Task: estimate the r2SCAN+D3(BJ) result for NO₂ScTi (space group #24).
Answer: mh* (harmonic average over directions) 0.868 m_e

Q: What does HSE06+D3(BJ) give for BiP₃S₂Te₄ (space group #160) (remark: doubtful: the gap is so narrow that the bands may be inverted)?
A: The mh* (harmonic average over directions) is 0.106 m_e.

Task: estimate the r2SCAN+rVV10 result for S₂Se₅TeW₄ (space group #8).
Answer: mh* (harmonic average over directions) 0.860 m_e, highest zone-center phonon frequency of the computed cell 414.3 cm^-1 and W₂STe₃–W₂SSe₃ mixing energy (P3m1 endmembers as reference) 8.024 meV atom⁻¹

Q: What does rVV10 give for AlCl₂GaO₂ (space group #25) (remark: doubtful)?
A: The mh* (harmonic average over directions) is 1.982 m_e.